Calculations on Eu₃Pt₄Al₄ (Cmcm, orthorhombic) with PBE+U yield a net magnetic moment μ of 2.0 μB per atom.

With PBEsol, we obtain for LaYO₃ (R3̄, rhombohedral) a cell volume per atom of 16 Å^3/atom.